DFT results

DFT-r2SCAN gives an interstitial N atom (N_i) in cuprite (Cu2O) (at the global minimum of its migration energy profile) (remark: a rival form or path lies close; not checked against measurements) a charge-state +1 relaxation volume, Fermi level pinned to the valence band edge of 1.9 Å³ and a ΔV_rel (q = +1, E_F = E_C) of 4.8 Å³. DFT-HSE06 predicts that O-site P (PO) in bixbyite In2O3 (Ia-3) (charge +2, spin 1/2, about C1 symmetry, nucleus: In with 5 O at 2.11 to 2.23 Å and 1 P at 2.74 Å, 2.74 Å from the atom with the most spin) (remark: this charge is never the stable one; the isotropic part lacks core polarization) has a principal ¹¹⁵In hyperfine coupling constant of smallest magnitude of -22.1 MHz, an intermediate-magnitude principal value of the ¹¹⁵In hyperfine tensor of -25.4 MHz and a largest-magnitude principal value of the ¹¹⁵In hyperfine tensor of 40.8 MHz. r2SCAN with a full core hole gives an O atom (neighbours In at 2.07 Å (which has 5 O), In at 2.08 Å (5 O), In at 2.24 Å (6 O)) in indium gallium oxide (amorphous, 2 In per 1 Ga) (pristine, quenched model 5, 1 eV broadening, energies calibrated against the measured ZnO peak) (remark: not checked against measurements; a learned potential made the glass) an O K-edge XAS peak cross-section (1st of 3 peaks) of 0.78 Mb, a σ_peak (O K-edge, 2nd of 3 peaks) of 0.95 Mb and an O K-edge XANES peak cross-section (peak 3 of 3) of 0.49 Mb. r2SCAN+rVV10 gives a top Hf atom (originally bonded to 6 F) carrying 1 acac (the surface has 1 F fewer) on amorphous HfOF2 (a-HfOF2) (1.39 nm^2 surface supercell) (remark: one site of one small amorphous model) an atoms-in-molecules (AIM) Bader charge of Hf of 2.88 e, a Q_Bader(ligands, total) of -0.55 e, an outward displacement of the Hf atom of 0.12 Å, a shortest bond length between the Hf atom and the surface of 2.08 Å and a number of remaining Hf–surface bonds of 5. DFT-r2SCAN gives an added chlorine atom in amorphous Ta75Si25 (one cell, most favorable site, Ta–2.39/2.44/2.51/2.51/2.60/2.80 Å) (remark: a most stable site has a host atom moved to another place, and a lower one may have been missed; a learned potential made the glass) an atoms-in-molecules (AIM) net charge on the Cl atom of -0.97 e, an estimated partial volume per Cl atom of 16.9 Å³ and a max. displacement u_max of the host atoms (reached by Ta) of 2.08 Å. optB86b-vdW gives few-layer WSe2 (N = 6) with AbA BcB CaC BcB AbA BcB stacking (stacking sequence read from the bottom up, capital letters denote anions) (remark: not checked against measurements; sensitive to the choice of valence shells) a vertical distance between the adjacent surface atomic planes of layers 1 and 2, counted from the bottom of 3.198 Å, a vertical distance between the adjacent surface atomic planes of layers 2 and 3, counted from the bottom of 3.197 Å, a vertical distance between the adjacent surface atomic planes of layers 3 and 4, counted from the bottom of 3.198 Å, a vertical distance between the adjacent surface atomic planes of layers 4 and 5, counted from the bottom of 3.198 Å and a vertical distance between the adjacent surface atomic planes of layers 5 and 6, counted from the bottom of 3.199 Å. LAK on r2SCAN geometries predicts that an H atom (of a hydroxyl; nearest O at 1.006 and 1.62 Å; its O has Zn at 2.00 Å (which has 4 O), Zn at 2.01 Å (4 O), In at 2.24 Å (3 O)) at interstitial H (charge -1; as a hydroxyl; nearest metals Zn at 2.3 Å, Zn at 2.4 Å, Zn at 2.4 Å, In at 2.7 Å and Zn at 2.8 Å) in indium zinc oxide (amorphous, 1 In per 3 Zn) (remark: such values missed their lab check, which had only other elements; a learned potential made the glass; it may ionize in a larger cell; metals trap two of the electrons, and in HSE06 such forms are almost never as stable as charge +1; includes a lasting rearrangement of the glass) has a C_Q(²H) of 0.173 MHz and a quadrupolar asymmetry parameter η_Q of 0.05. r2SCAN + transition-state theory with a kT/h prefactor predicts that a regular Si-O bond near the interface of SiO2 on the polar faces of 4H-SiC (model 3) (0.2 Å into the amorphous SiO2 from interface 1, the Si face, (0001), of 4H-SiC against SiO2, total charge 0, reaction: Si-O + HF → Si-F + H-O) (remark: one path at one site in one model; not checked against measurements) has a common logarithm of the forward rate coefficient in s⁻¹, with zero-point correction, at 125 °C of 3.3, a common logarithm of the forward rate coefficient in s⁻¹, with zero-point correction, at 400 °C of 7.4, a log10 of the reverse-reaction rate per second with zero-point vibrational energy correction, 125 °C of -7.3 and a log10 of the reverse-reaction rate per second with zero-point vibrational energy correction, 400 °C of 1.2. r2SCAN + harmonic transition-state theory predicts that interstitial S diffusion in TiSi (Pnma) (direction of minimum diffusion coefficient: [001]) (remark: not checked against measurements; most of the impurity would be trapped at vacancies, so a measured diffusivity would be lower) has a log₁₀ D (D in m²/s) at 100 °C of -36.3, a log₁₀ D (D in m²/s) at 400 °C of -22.8, a log₁₀ D (D in m²/s) at 800 °C of -16.6, an effective activation energy of diffusivity, −k_B d(ln D)/d(1/T), at 400 °C of 2.24 eV and a base-10 logarithm of the Arrhenius prefactor for diffusion in m²/s at 400 °C of -6.1. PBEsol + Landauer transport gives O at the Σ3(112)[1-10] symmetric tilt GB in fcc Ir (interstitial impurity, 1.38 impurity atoms per nm²) (remark: the same calculation in r2SCAN missed its lab check on pure metals' clean boundaries; may not be converged) a Δγ_GB (specific resistance change from the clean GB) of -0.018 fΩ m², an AR of 0.545 fΩ m², a mean electron reflection probability of 52.3 % and a G/A (Landauer) of 0.9598 ×10¹⁵ S/m². RPBE//rev-vdW-DF2 gives Si2Cl6 on the Si-terminated CoSi2(111) surface bearing 1.3 N,N′-diisopropylacetamidinate ligands per nm² (1.49 nm² cell, iPr-amd: N,N'-diisopropylacetamidinate) (remark: the same calculation in rev-vdW-DF2 missed its lab check on clean surfaces) an adsorption energy E_ads (negative = bound) of 0.35 eV. r2SCAN molecular dynamics predicts that one impact of a neutral 5 eV H atom on rearranged form of amorphous Al2O3 with F (incident along the normal, aimed at a point 0.1 Å from the highest Al atom, on a line that passes 0.84 Å from F 1.3 Å above the top and 0.10 Å from Al at the top, slab at 0 K, depths below the host's highest atom, negative above it) (remark: one trajectory, not a mean; a learned potential made the glass) has a ΔE_pot(t = 72.8 fs) of 0.37 eV. harmonic transition-state theory on rev-vdW-DF2 gives the reaction Al(Me-amd)I2* → AlI2* + Me-amd* on Al-terminated Ni2Al3(10-11) (Me-amd: N,N'-dimethylacetamidinate) (remark: this method missed its lab check on barriers; an adsorbate has partly split; only an estimate, as no saddle converged) a log10 k_fwd (s⁻¹) at 200 °C of 1.3, a log10 k_fwd (s⁻¹) at 300 °C of 3.5 and a log10 k_fwd (s⁻¹) at 400 °C of 5.1. r2SCAN+rVV10 gives ZnO:Ge with compensating cation vacancies, layered hexagonal with the layers fixed flat, cation-site fractions 4.17% Ge and 4.17% vacant (0 GPa, Zn44Ge2O48 quasirandom supercell, single configuration) an average Bader charge of Zn of 1.31 e, an average Bader charge of Ge of 2.45 e and an average Bader charge of O of -1.31 e. r2SCAN molecular dynamics gives the recoil ejection of TiO from the surface of TiN(100) with O on N sites, 8.4 per nm², starting from the bare surface (outward-normal kick to the whole TiO group incl. shared ligands, 2 Ti-N, 2 Ti-O and 4 O-Ti bonds to the surface, Ti 0.36 Å below the highest atom, 0.71 nm² cell, 0 K, one trajectory, 10.32 eV recoil) a TiO height at 110.12 fs relative to its initial position of 3.51 Å, a TiO height at 149.42 fs relative to its initial position of 4.02 Å and a TiO height at 197.08 fs relative to its initial position of 4.51 Å. DD-r2SCAN gives Zn-site Cu next to a vacant Zn site (CuZn–VZn) in ZnO (net magnetization 3 μB (q = 0), 2 μB (q = -1)) a (-1/0) charge transition level above the VBM of 1.27 eV and a (-1/0) charge transition level below the CBM of 2.08 eV. rev-vdW-DF2 predicts that the band of the rock of CH3 bonded to N (the 2nd highest in wavenumber of 3 such; 3 modes per cell) at the reacting site after the step Ge-O-H* + Hf(NMe2)4 → Ge-O-Hf(NMe2)3* + HNMe2 (earlier: GeCl4 binds at O-H and loses Cl as HCl, then H2O replaces the grafted group's Cl with OH, releasing HCl (three times)) on α-cristobalite SiO2(101) with 4.9 single silanols per nm² (1.6 nm² cell) (remark: not checked against measurements; the product may have lower forms) has a surface-normal component of the infrared intensity per cell of 8.9 km/mol. PBEsol on HSE06 geometries gives Si-site Cd (CdSi) in β-Si3N4 (P63/m) (Q = -1, S = 1/2, point group ~Cs) an integrated spin density summed over all Cd sites of 0.01 electrons, an integrated spin density summed over all N sites of 0.97 electrons and an integrated spin density summed over all Si sites of 0.02 electrons. HSE06 ΔSCF gives an added C atom (bonded to 1 H at 1.12 Å and 3 Si at 1.92 to 1.95 Å; 4.1 Å into the Si from the interface) at C on Si's site with added H (charge -1; 3.8 Å into the Si from the interface) in a stack of SiO2/Si(001) stack (remark: atoms' shifts narrowly missed their lab check; one small model of the interface) a C 1s BE (vs. Si VBM, calibrated to one measured peak) of 282.45 eV. B3LYP-D4/C-PCM predicts that the third activated complex of the reaction in which an aqueous HF2⁻ ion breaks the silicon–oxygen bond of the SiO2 model compound SiF3-OSi(OH)3 (2 further explicit waters, etchant at 1 mol/L, associative path; at this point: H transfer) has a silicon–oxygen separation along the bond to the leaving group of 1.845 Å and an imaginary-mode frequency ν_i (magnitude) of 348 cm^-1. ωB97M-V/SMD//B3LYP-D4 gives H3PO4-assisted hydrolysis of the Si–O bond in SiF3-OTi(OH)3 (titanium silicate cluster model) in aqueous solution (associative pathway, 3 additional explicit waters, etchant concentration 1 mol/L) (remark: this method missed its lab check; the change with temperature is unreliable; the metal has fewer neighbors than in many solids, so may react far more easily than its film; the metal may hold too few waters; forms with a further bridge, which can be much lower, were left out) a Gibbs free energy barrier at 80 °C (largest rise from the reactants or any preceding minimum, including off-path minima) of 55.6 kJ/mol, a log₁₀(k_TST/s⁻¹) per bond (80 °C, [etchant] = 1 M) of 4.6, a Gibbs free energy barrier at 160 °C (largest rise from the reactants or any preceding minimum, including off-path minima) of 67.7 kJ/mol and a log₁₀(k_TST/s⁻¹) per bond (160 °C, [etchant] = 1 M) of 4.8. r2SCAN on HSE06 geometries predicts that Ga-site Mn next to an interstitial F atom (Mn_Ga–F_i) in GaN (charge 0, spin 3/2, about Cs symmetry, nucleus: F with 1 Mn at 1.82 Å and 2 Ga at 2.04 Å, part of the defect, 1.82 Å from the atom with the most spin) has a net unpaired spin inside the atomic Voronoi polyhedron of 0.010 electrons. DFT-r2SCAN gives substitutional Nb on the Ta site in amorphous Ta75Si25 (averaged over the different sites) (remark: a learned potential made the glass) an electrons lost by Nb according to Bader charge analysis of 0.41 e, a Bader atomic volume of Nb of 15.5 Å³, a Nb magmom of 0 μB and a NN distance around Nb of 2.50 Å. B3LYP-D4/C-PCM gives the transition state in the aqueous oxidation of the Si-H bond of SiH2(SiH3)-H (a cluster model of silicon) by H2SO5 (3 further explicit waters, etchant at 1 mol/L, its parts already together, one-step oxidation; at this point: Si-O forms, H-O forms, Si-H breaks, O-O breaks and H transfer) a silicon–hydrogen separation along the bond to the leaving group of 1.586 Å, an imaginary-mode frequency ν_i (magnitude) of 775 cm^-1, a Si-O distance (forming bond) of 2.908 Å and a ∠(incoming group···central atom–leaving group) of 10 degrees.